formula  case  functional  remark  result
gaseous BH2(OSiMe3)  name: (trimethylsiloxy)borane  ωB97X-D3(BJ)  -  B Hirshfeld charge 0.20 e; Hirshfeld charge on each terminal H atom bonded to the central B -0.07 e; Hirshfeld charge on the trimethylsiloxo ligand -0.06 e
gaseous BEt⁺  doublet, rearranged, cation of: ethylboron  ωB97X-D3(BJ)  -  B Hirshfeld charge 0.45 e; B Hirshfeld spin population 0.79
gaseous BCl2(NHtBu)⁺  doublet, cation of: (tert-butylamino)dichloroborane  ωB97X-D3(BJ)  -  B Hirshfeld charge 0.23 e; Hirshfeld partial charge on each chlorine atom 0.06 e; Hirshfeld charge on the tert-butylamido ligand 0.65 e; B Hirshfeld spin population 0.03; Hirshfeld spin population on each Cl atom 0.04; Hirshfeld spin population on the tert-butylamido ligand 0.89
gaseous BCl3(SMe2)⁺  doublet, in loosely held pieces, cation of: trichloro(dimethyl sulfide)boron  ωB97X-D3(BJ)  -  B Hirshfeld charge 0.17 e; Hirshfeld q_min(Cl) -0.01 e; most positive Hirshfeld charge on a single Cl atom 0.03 e; B Hirshfeld spin population 0.00; minimum Hirshfeld spin population on any Cl atom 0.00; maximum Hirshfeld atomic spin population for Cl 0.10
gaseous BMe2Br  name: bromodimethylborane  ωB97X-D3(BJ)  -  B Hirshfeld charge 0.17 e; Hirshfeld charge per methyl ligand -0.04 e; Br Hirshfeld charge -0.08 e
gaseous BH(NEt2)⁻  singlet, anion of: (diethylamido)hydridoboron  ωB97X-D3(BJ)  the ion is at best metastable  B Hirshfeld charge -0.50 e; Hirshfeld net atomic charge of the lone H substituent at the central B -0.15 e; net Hirshfeld charge on the diethylamide ligand -0.35 e
gaseous BCl3(SMe2)  name: trichloro(dimethyl sulfide)boron  ωB97X-D3(BJ)  -  B Hirshfeld charge 0.04 e; Hirshfeld partial charge on each chlorine atom -0.15 e; Hirshfeld charge on the dimethyl sulfide ligand 0.41 e
gaseous BF2(NH3)⁺  singlet, cation of: amminedifluoroboron  ωB97X-D3(BJ)  a structure keeps a stray imaginary mode  B Hirshfeld charge 0.50 e; Hirshfeld partial charge on each fluorine atom -0.07 e; Hirshfeld charge on the NH3 ligand 0.65 e